Al$_{6}$NiCo$_{3}$Ru$_{2}$ (#47), neutral Ni on the Al site (NiAl) (next to 6 Al, 4 Co, 2 Ni and 2 Ru), 24-atom cell, from the pure elements
functional: MACE-MPA-0 (machine-learned potential)
defect formation energy: 1.8 eV